Computed values

## IrGe$_2$ (C2/m, no. 12)
MACE-MPA-0 (machine-learned potential) results
bulk modulus: 151 GPa